Simulation summary

AgCu2F8 (P2_1/c) by DFT-HSE06 → size of the largest magnetic moment inside any silver atomic sphere 0.64 Bohr magnetons
BaAg5Al7 (Imm2) by DFT-r2SCAN → formation energy per atom -0.1 eV/atom
Sr2MnAs2 (Ibam) by r²SCAN+rVV10 → effective electron mass in the c direction 0.31 m_0, electron m* (∥ b) 0.56 m_0, conduction-band effective mass along a 1.3 m_0
Fe5RhIr2 (I4/mmm) by DFT-r2SCAN → on-site magnetic moment m_Rh 1.12 Bohr magnetons, on-site magnetic moment m_Ir 0.91 Bohr magnetons
Na2YAcSe4 (P2/m) by DFT-HSE06 → theoretical bandgap 2.8 eV
Bi3FeO7 (P21) by r²SCAN+U → iron electric field gradient (Vzz) -5.04 ×10²¹ V/m², quadrupole asymmetry parameter for iron 0.95
Ba3NiSn2O9 (P-3m1) by r²SCAN+U → ħω_p 1.50 eV, rms Fermi velocity ⟨v_F²⟩^(1/2) 1.82 ×10⁵ m/s, resistivity–mean free path product (ρλ) 45.1 ×10⁻¹⁶ Ω m², minimum plasma frequency 1.46 eV, ħω_p (max) 1.59 eV, ρλ along the most favorable axis 40.0 ×10⁻¹⁶ Ω m²
YBO3 (Cmcm) by DFT-r2SCAN → conduction-band effective mass along a 0.48 m_0, effective electron mass in the c direction 0.90 m_0, electron m* (∥ b) 2.0 m_0